DFT results

Formula & Space group & System & Theory & Remark & Electron work function [eV] \\
\hline
Ge2 Ni2 Sr1 (101) & I4/mmm & film thickness 3.8 Å & r2SCAN meta-GGA & doubtful & 4.49 \\
Al2 Ge2 Sr3 (010) & Immm & film thickness 4.8 Å & r2SCAN+rVV10 & - & 2.69 \\
GaB2As2Sb & Imm2 & (100) surface, 5.3 Å film & mBEEF & - & 5.23 \\
La1 Mg2 Pt1 (010) & Cmcm & film thickness 10.3 Å & mBEEF & - & 2.71 \\
HfZrSn & P4/nmm & (100) surface, 4.1 Å film & r2SCAN meta-GGA & - & 3.73 \\
Nb5 Te4 (101) & I4/m & film thickness 13.7 Å & HSE06 hybrid DFT & - & 4.00 \\
Au1 Li2 Sn2 (001) & I4₁/amd & film thickness 4.9 Å & r2SCAN+SOC & - & 3.45 \\
IrPtTe6 & R-3 & (11-20) surface, 13.1 Å film & HSE06 hybrid DFT & - & 4.62 \\
ZrPd2Zn2 & - & (100) film, about 11 Å thick (on the ordered crystal's own axes) & HSE06 hybrid DFT & - & 4.38 \\
Mg2Ga2S2Se3 & - & Cl substituting for S in a sheet, 25% Cl & DFT-LDA & doubtful: the k-mesh, or the interpolation on it, may be too coarse & 4.39 \\
Co2 Mg1 Nb1 & - & (110)-oriented slab, ≈11 Å thick, Mg → Ga substitution at the outermost Mg sites & GGA-PBEsol & - & 4.45 \\
Ga2 Pd1 Ru1 & - & (110)-oriented slab, ≈9 Å thick, Ga → Al substitution at the outermost Ga sites & rev-vdW-DF2 & - & 5.07 \\
Ga1 Yb1 (110) & Pm3̄m & film thickness 12.4 Å & HSE06 hybrid DFT & - & 3.35 \\
Ir1 Mg1 Sc1 Zr1 (110) & F4̄3m & film thickness 18.8 Å & optB86b-vdW & doubtful: the cells may differ in a second way, such as a distortion that only some of them made, so their differences needn't come from the stated change & 3.21 \\
In3 Sb1 Te2 (100) & Immm & film thickness 8.6 Å & HSE06 hybrid DFT & - & 4.48 \\
Au1 Cu1 Ge2 La1 (100) & I4̄m2 & film thickness 8.5 Å & GGA-PBEsol & - & 3.98 \\